Simulation summary

[GGA-PBEsol] SnSiO₄ (space group Cmmm, orthorhombic), neutral Si(Sn) center, 24-atom simulation cell, -1.5% equibiaxial strain parallel to (010), a {110} plane of the underlying tetragonal lattice: mean outward shift of the defect site's first shell of neighbours = -0.160 Å, largest shift of a host atom = 0.228 Å